Simulation summary

- Co3O4(100) covered by ThOS(001): r2SCAN+rVV10 with HSE06 band edges valence band offset ΔEv (positive if lower in Co3O4) 0.41 eV, conduction band offset ΔEc (positive if lower in Co3O4) -0.95 eV
- P3121 Se(10-10) on R-3 CaSnF6(01-12): r2SCAN+rVV10 with HSE06 band edges valence band offset ΔEv (positive if lower in CaSnF6) 5.60 eV, conduction band offset ΔEc (positive if lower in CaSnF6) -0.79 eV
- CaZn2As2(0001) covered by Ge(111): r2SCAN+rVV10 with HSE06 band edges valence band offset ΔEv (positive if lower in CaZn2As2) 0.05 eV, conduction band offset ΔEc (positive if lower in CaZn2As2) -0.50 eV
- cubic CsPbBr3(110) covered by tetragonal PbTiO3(100): r2SCAN+rVV10 with HSE06 band edges valence band offset ΔEv (positive if lower in CsPbBr3) -1.23 eV